{"compound": "monoclinic LaYLu2O6", "space_group": "Pm, monoclinic", "method": "PBE", "electron effective mass m* [mₑ]": 0.57}
{"compound": "monoclinic HfZrGe2O8", "space_group": "Pm, monoclinic", "method": "PBE", "electron effective mass m* [mₑ]": 0.70}